- Ag2BeGeTe4 in I-4: Meep, on r2SCAN with the gap of HSE06 wire-grid extinction ratio at 248 nm 38.2 dB, wire-grid transmittance at 248 nm 43 %